Simulation summary

[r2SCAN+rVV10] wurtzite ZnO(10-10) face after fluorination to 11.9 F atoms per nm², O atom (bonded to Mo, and to Zn of the surface; one of 2 alike) of intact adsorbed MoO2Cl2, coverage 0.75 per nm² (remark: the surface is metastable, as it has a lower form; partly dissociated, with a bond stretched by over 18%; at best metastable, as a reacted form is lower; a bond of the surface opens): interatomic distance between bonded O and Mo atoms = 1.72 Å, interatomic distance of the O-Zn bond (adsorbate to substrate) = 2.11 Å, height along the surface normal, measured from the adsorbate-free slab's topmost heavy atom = 0.1 Å